Simulation summary

formula & space group & method & r²SCAN bandgap including SOC [eV] \\
\hline
Zn₂GeSe₄ & #82 & r2SCAN+SOC & 1.37 \\
Cs₃NaRe₆(CN)₆Se₈ & #31 & r2SCAN+SOC & 2.09 \\
C8H17N3O4S2 & P21 & r2SCAN+SOC & 5.12 \\
K₂NaAlSb₂ & #72 & r2SCAN+SOC & 1.31 \\
Cs2Sr(TeO3)2 & R-3m & r2SCAN+SOC & 4.02 \\
RbLiTlCl₃ & #11 & r2SCAN+SOC & 4.08 \\
C16H8F6O2 & P21/c & r2SCAN+SOC & 2.45 \\
CsKTeF₆ & #143 & r2SCAN+SOC & 5.13 \\
Na₃As & #185 & r2SCAN+SOC & 0.59 \\
C₁₇H₁₅ClN₂O₅ & #2 & r2SCAN+SOC & 1.93 \\
RbNaTl₂Cl₈ & #82 & r2SCAN+SOC & 2.62 \\
La2O2Te & I4/mmm & r2SCAN+SOC & 2.28 \\
Ac₆TeO₁₂ & #148 & r2SCAN+SOC & 3.08 \\
Cs2Sr3I8 & C2/m & r2SCAN+SOC & 4.42 \\
Ba₃As₂ & #164 & r2SCAN+SOC & 0.51 \\
LiBaMg₂AlSi₃O₁₀F₂ & #1 & r2SCAN+SOC & 5.24 \\
C₉H₁₁NO₃S & #2 & r2SCAN+SOC & 2.10 \\
C₇H₃N₂O₆Rb & #15 & r2SCAN+SOC & 1.96 \\
Ge₂N₃H & #36 & r2SCAN+SOC & 3.54 \\
BiCuO₃ & #62 & r2SCAN+SOC & 0.81 \\
Rb₃TeO₄F & #215 & r2SCAN+SOC & 3.71 \\
Rb₂Cd₃(SO₄)₃(OH)₂·2H₂O & #36 & r2SCAN+SOC & 4.06 \\
PbLu2F8 & C2/m & r2SCAN+SOC & 5.00 \\
Li₃CuAt₄ & #121 & r2SCAN+SOC & 1.92 \\
C₉H₁₂N₂O₅ & #4 & r2SCAN+SOC & 4.08 \\
NaZnMoO₄(OH) & #62 & r2SCAN+SOC & 3.44 \\
C₁₀H₉ClN₂O₆ & #2 & r2SCAN+SOC & 2.97 \\
RbKVSeS₂ & #12 & r2SCAN+SOC & 0.85 \\
Tl₄ZrS₄ & #2 & r2SCAN+SOC & 1.69 \\
RbO₂H₂F & #113 & r2SCAN+SOC & 4.93 \\
Na₃Sc₃ZrSe₈ & #166 & r2SCAN+SOC & 1.20 \\
LaAlGeO₅ & #15 & r2SCAN+SOC & 4.42 \\